Calculated properties

r²SCAN+rVV10 run on TlBi3Te2I6 (C2), (101) surface finished: surface energy = 0.20 J/m²